| Formula | Space group | Case | Functional | Remark | Result |
|---|---|---|---|---|---|
| hexagonal LaCa | P-6m2 | - | HSE06 hybrid DFT | - | calculated E_gap 0.00 eV |
| hexagonal SnTa₂ | P6₃/mmc | on the lattice of Ta2Al | DFT-LDA | - | calculated E_gap 0.00 eV |
| rhombohedral ZnCuBa₂ | R3m | at 4.5 GPa | optB88-vdW | - | cell volume per atom 28.4 Å3/atom |
| CaAl2Ga4 | I4/mmm | - | DFT-LDA | - | electronic density of states near the Fermi level (within about 0.2 eV) 0.404 states/eV per atom |
| PSeCl | P3m1 | on the lattice of AsSeCl | PBEsol+D3 | without LO-TO splitting | top zone-centre optical mode 362 cm^-1 |
| CsGeFBr2 | P21/m | - | r2SCAN meta-GGA | - | cell volume per atom 30.2 Å3/atom |
| half-Heusler AlLiGe | - | - | DFT (PBEsol) | - | modulus of rigidity (Hill average) 50.65 GPa; E_VRH 118.7 GPa; elastic stiffness c11 118.8 GPa; elastic stiffness c12 31.04 GPa; elastic stiffness c44 55.73 GPa; Poisson's ratio from the Hill-averaged bulk and shear moduli 0.172 |
| tetragonal Ni₅Co | P4/mmm | - | BLYP+SOC | - | total magnetic moment per atom 0.77 Bohr magnetons per atom |
| monoclinic Zn₇Se₂S₄Te | Cm | - | r2SCAN+D3(BJ)-ATM | - | electron effective mass 0.16 m_e |
| rhombohedral ScCdS₂ | R-3m | on the lattice of MgScS2 | r2SCAN meta-GGA | - | ρ0λ within the basal plane 16.87 10⁻¹⁶ Ω m²; product of resistivity and electron mean free path along the c direction 17.89 10⁻¹⁶ Ω m² |
| orthorhombic MnGeO₃ | Pmma | - | PBEsol+DMFT | not the ground state | calculated E_gap 1.59 eV |
| cubic Ga₂PdF₆ | Fm-3m | - | SevenNet-l3i5 (machine-learned potential) | - | cell volume per atom 13.8 Å3/atom |
| tetragonal RuMoTaTi | P4mm | - | HSE06 hybrid DFT | doubtful: it includes the strain energy of another functional's geometry | heat of formation -0.50 eV per atom |
| tetragonal K₆S₂Se | I4/mmm | - | PET-OMat-S (machine-learned potential) | - | cell volume per atom 36.1 Å3/atom |
| SrCaSc4O8 | F-43m | +2.25% biaxial strain in the (110) plane, other dimensions held | revTPSS | - | calculated smallest valence-to-conduction band gap at the same k-point 4.028 eV |
| Ta2Nb2AsN3 | Pmm2 | - | WC | - | electronic density of states near the Fermi level (within about 0.2 eV) 0.108 states/eV per atom |
| trigonal Rh₂CaO₆ | P-31m | - | DFT (PBEsol) | - | elastic stiffness c13 66.74 GPa; elastic stiffness c33 87.41 GPa; elastic stiffness c44 43.47 GPa; largest atomic spin magnetic moment 0.447 μB; Poisson's ratio from the Hill-averaged bulk and shear moduli 0.316; longitudinal sound speed in the polycrystalline material 5.550 km s⁻¹ |
| PNO | I212121 | -1% biaxial strain in the (010) plane | DFT (PBEsol) | - | energy relative to the unstrained structure 1.755 meV/atom; mean in-plane stress (negative in compression) -1.809 GPa |
| orthorhombic Zr₂TeS | Pmc2₁ | - | MACE-MPA-0 (machine-learned potential) | doubtful: the cell and its end members may not have kept one structure | excess enthalpy over a mechanical mixture of Pnma ZrTe and Pnma ZrS 145.0 meV/atom |
| tetragonal NiRu₂Y₃ | P4/mmm | -1% biaxial strain in the (110) plane | HSE06 hybrid DFT | - | calculated E_gap 0.00 eV |
| monoclinic PbZr₂GeS₆Se₂ | Cm | - | r2SCAN+D3(BJ) | - | cell volume per atom 23.7 Å3/atom |
| monoclinic TlHSe | Pm | on the lattice of CsHSe | HSE06 hybrid DFT | - | calculated E_gap 1.56 eV |
| LuInW2O8 | P-3m1 | on the lattice of ScInW2O8 | HSE06 hybrid DFT | - | calculated E_gap 4.81 eV |
| tetragonal MgTl₂GeS₄ | I-42m | - | r2SCAN+SOC | - | electron effective mass 0.34 m_e |